First-principles data

## Co3CuNi4 (Cm, No. 8), ε_biax = +3% in the (001) plane
MACE-MPA-0 (machine-learned potential) results
elastic strain energy: 22.85 meV per atom
mean in-plane normal stress in the tension-positive convention: 10.37 GPa

## diiron carbide (I4/mcm, No. 140), at a pressure of 12 GPa
PBEsol results
lattice parameter along the a axis: 4.705 angstrom
unit cell dimension c: 4.380 angstrom
density ρ: 8.474 g/cm3
average distance from each atom to its closest neighbor: 2.051 angstrom
shortest center-to-vertex distance in the C coordination polyhedron: 2.051 angstrom
longest C–neighbour distance in the first coordination sphere: 2.190 angstrom
experimental value: Fe2C (phase not stated) at ambient pressure: density = 7.16 g/cm³ (X-ray density)